Simulation summary

With SevenNet-l3i5 (machine-learned potential), we obtain for the (001) surface of VCr2O6 (P42/mnm) (12.8 Å film) a surface energy of 1.35 J/m².

With DFT (PBEsol), we obtain for orthorhombic Co2Ni3 (Immm) a density of states within about 0.2 eV of the Fermi level of 1.211 states/eV per atom, a spin polarisation near the Fermi level of -74.21 % and a largest spin moment on one atom of 1.632 μB.

With DFT (PBE), we obtain for trigonal Ti3Ta3C4Si2 (P3m1) a density of states within about 0.4 eV of the Fermi level of 0.368 states/eV per atom.

Calculations on the (110) surface of RuIr (P4/mmm) (9.6 Å film) with MACE-MPA-0 (machine-learned potential) yield a surface energy of 2.88 J/m².

Calculations on neutral C on the Si site in cubic Si4Ge3C (P-43m) (supercell size: 64 atoms) with DFT (PBEsol) yield a density of states within about 0.4 eV of the Fermi level of 0.130 states/eV per atom.

With r2SCAN+rVV10, we obtain for GeO (P4/nmm) a lattice constant a of 3.554 Å, a lattice constant c of 4.304 Å, a density of 5.414 g/cm³, a mean distance to the nearest neighbour of 2.054 Å and a mean spacing of the layers of 4.304 Å.

Calculations on a neutral Pd-on-Se antisite in PdSe2 (Pa-3) (24-atom cell, Pd-rich) with revPBE (remark: doubtful: it includes the strain energy of another functional's geometry) yield a formation energy of 0.32 eV.

With revPBE, we obtain for H at the O position (site 1 of 4) in monoclinic LaYNb2O8 (C2) (with 12.5% hydrogen) (remark: doubtful: the run may have ended in a false, metastable or unconverged electronic or spin state) a net spin moment of the cell of 0.001 μB and a largest spin moment on one atom of 0.000 μB.

Calculations on trigonal ordered W0.5Mo0.5Al5 (P312) with DFT (PBEsol) yield a density of states within about 0.4 eV of the Fermi level of 0.195 states/eV per atom.

Calculations on a sheet of BiSbSe2Te (P2/m) (2 layers) with PBE+D3(BJ) yield a hole mass (harmonic mean over directions) of 0.325 m_e.

Calculations on the (111) cubic C surface (Fd-3m) (slab thickness 8.2 Å, H-passivated) with HSE06@PBE yield a computed band gap of 3.57 eV. Measurements on bulk C (diamond, Fd-3m) find a band gap of 5.5 eV (300 K).

With LAK, we obtain for a neutral native Si interstitial in orthorhombic SiP2 (Pbam) (supercell size: 48 atoms, chemical potential limit: P-rich) (remark: doubtful: it includes the strain energy of another functional's geometry) a formation energy of 4.17 eV.

Calculations on a neutral Te vacancy (next to 4 Mg) in Mg2CdZnTe4 (P3m1) (32-atom cell) with DFT (PBEsol) yield a mean outward shift of the defect site's first shell of neighbours of -0.346 Å and a largest shift of a host atom of 0.528 Å.

With DFT (PBEsol), we obtain for the (11-20) trigonal MnZnSe2 surface (P3m1) (d_slab = 4.0 Å) a mean distance to the nearest neighbour of 2.395 Å, a distance between the film's outermost nuclei of 2.509 Å and a shortest distance between two atoms of 2.373 Å.

Calculations on TiNiSi (P4/nmm) with MACE-MPA-0 (machine-learned potential) (remark: without LO-TO splitting) yield a highest zone-center phonon of 375 cm⁻¹.

With r2SCAN meta-GGA, we obtain for cubic Sn3C5 (P-43m) a density of states within about 0.4 eV of the Fermi level of 0.146 states/eV per atom.

Calculations on the (11-20) rhombohedral ScNbC2 surface (R-3m) (d_slab = 6.3 Å) with DFT (PBEsol) yield a mean distance to the nearest neighbour of 2.083 Å, a distance between the film's outermost nuclei of 4.701 Å and a shortest distance between two atoms of 2.022 Å.

Calculations on the (11-20) WC-type NbN surface (d_slab = 8.8 Å) with r2SCAN meta-GGA yield a mean distance to the nearest neighbour of 2.155 Å, a distance between the film's outermost nuclei of 7.203 Å and a shortest distance between two atoms of 2.054 Å.

With DFT (PBEsol), we obtain for a neutral Se monovacancy (site 3 of 3) in a sheet of ordered GeS0.5Se1.5 (supercell size: 36 atoms) a density of states within about 0.4 eV of the Fermi level of 0.220 states/eV per atom.

Calculations on orthorhombic Ta3W5 (Pmmm) with r2SCAN meta-GGA yield a formation energy of -0.08 eV per atom.

Calculations on the (110) rutile HfO2 surface (P42/mnm) (d_slab = 6.9 Å) with r2SCAN+rVV10 yield a computed smallest direct gap of 4.517 eV. Measurements on bulk HfO2 (phase not stated) find a smallest direct gap of 5.9 eV.

With r2SCAN meta-GGA, we obtain for orthorhombic ordered Mg0.125Zn0.875O (Amm2) a lattice constant a of 3.224 Å, a lattice constant b of 12.88 Å and a lattice constant c of 9.090 Å.

Calculations on a neutral O monovacancy (site 3 of 3) in orthorhombic CrO3 (Ama2) (supercell size: 32 atoms, chemical potential limit: O-rich) with rVV10 yield a formation energy of 2.82 eV.

With DFT-LDA, we obtain for Al a density of states within about 0.4 eV of the Fermi level of 0.385 states/eV per atom.